Computed values

transition-state theory on rev-vdW-DF2//r2SCAN+rVV10 gives MoO2Cl2 adsorbed on a full inhibitor layer of acetic acid (bound by AcOH → C2H3O* + O* + ½ H2; 3.9 per nm²), less one molecule per cell, on bare Mo(110) slab (1.54 nm² surface unit cell, gas-phase pressure of 10 Pa) (remark: not checked against measurements; with estimated vibrations) a log10 of the equilibrium fractional coverage by the intact molecule at 400 °C, ignoring reactions of 0.0.